We ran TASK on an O vacancy with 2 N in place of 2 O beside it near the interface of amorphous Al2O3 on ZnO(11-20) (0.5 Å into the amorphous Al2O3 from interface 1) (remark: one site in one model; shallow levels aren't counted) and found that its preferred charge state in the p-type limit (Fermi level at the ZnO VBM) is 1 e and its thermodynamically stable charge state at EF = E_CBM in ZnO is 0.00 e.